DFT (r2SCAN) predicts that Ti2VNi12Al [P-6m2] has an average Ti Bader charge of 1.46 e, an average V Bader charge of 1.18 e, an average Ni Bader charge of -0.51 e and an average Al Bader charge of 2.01 e.
r²SCAN+rVV10 gives monoclinic AuVTe₄ [P2/m] an average Au Bader charge of -0.27 e, an average V Bader charge of 1.15 e and an average Te Bader charge of -0.22 e.
DFT (r2SCAN) predicts that orthorhombic Ti₃TaSn₂ [Cmmm] has an average Ti Bader charge of 0.96 e, an average Ta Bader charge of -0.42 e and an average Sn Bader charge of -1.22 e.
DFT (r2SCAN) predicts that trigonal La₃Rh₉B₂As [P3̄m1] has an average La Bader charge of 1.55 e, an average Rh Bader charge of -0.49 e, an average B Bader charge of -0.05 e and an average As Bader charge of -0.17 e.